First-principles data

| Crystal | Space group | System | Theory | Power factor S²σ at optimal electron doping at 600 K for a relaxation time of 10 fs [μW/(cm K²)] | Best-axis power factor S²σ at optimal electron doping at 600 K for a relaxation time of 10 fs [μW/(cm K²)] | n-type power factor anisotropy at 600 K (best-axis peak over worst-axis value at the same doping) | CRTA Seebeck coefficient α at a p-type doping level of 10²¹ cm⁻³ and 600 K [μV K⁻¹] | Conductivity mass for p-type doping of 10²¹ cm⁻³ at 600 K [m0] | Fermi surface complexity factor at a hole concentration of 10²¹ cm⁻³ and 600 K |
|---|---|---|---|---|---|---|---|---|---|
| H4Na2Pt | I4/mmm, #139 | temperature: 600, bands: hse06, doping: 21 | Boltzmann transport at a constant relaxation time (r²SCAN's bands fitted to HSE06's, without spin-orbit coupling) | 9.0 | 12.4 | 1.7 | 195 | 3.54 | 1.5 |